Computed values

Within PBE+D3(BJ), W2SSe3 (P-6m2) (-2% uniaxial strain along [11-20]) is found to have an energy difference ΔE with respect to the unstrained lattice of 5.119 meV/atom and a uniaxial normal stress (compression negative) of -4.376 GPa.
Within r²SCAN+D3(BJ), WMo3S8 (Pmm2) (ε_biax = +1% in the (010) plane) is found to have an energy difference ΔE with respect to the unstrained lattice of 2.945 meV/atom and an average in-plane stress (tensile positive) of 2.833 GPa.
Within MACE-MPA-0 (machine-learned potential), MnVO4 (Cmcm) (-1.5% uniaxial strain along [100]) (remark: doubtful: it relaxed to a cell whose proportions differ from the given one's by over 8%) is found to have an energy difference ΔE with respect to the unstrained lattice of 1.135 meV/atom and a uniaxial normal stress (compression negative) of -1.861 GPa.
Within GFN1-xTB (tight binding), SiGe (R-3m) ((10-10) in-plane biaxial strain of +3%, no out-of-plane cell relaxation) is found to have an energy difference ΔE with respect to the unstrained lattice of 21.34 meV/atom and an average in-plane stress (tensile positive) of 4.484 GPa.
Within PBE+D3(BJ), Al4Se3S (P3m1) (ε_[11-20] = +0.5%, uniaxial) is found to have an energy difference ΔE with respect to the unstrained lattice of 0.152 meV/atom and a uniaxial normal stress (compression negative) of 0.434 GPa.
SiO2 (silicon dioxide) (C2/c) (ε_[010] = -3%, uniaxial) was studied in DFT (PBEsol), where its energy difference ΔE with respect to the unstrained lattice equals 2.047 meV/atom and its uniaxial normal stress (compression negative) equals -0.968 GPa.
Within SevenNet-0 (machine-learned potential), Zn2SSe (R3m) (ε_[0001] = -1.2%, uniaxial) is found to have an energy difference ΔE with respect to the unstrained lattice of 0.908 meV/atom and a uniaxial normal stress (compression negative) of -1.103 GPa.
Within GFN1-xTB (tight binding), GaAs (gallium(III) arsenide) (shear strain of +3% between the [110] and [001] directions) is found to have an energy difference ΔE with respect to the unstrained lattice of 2.302 meV/atom and a σ_shear of 1.063 GPa.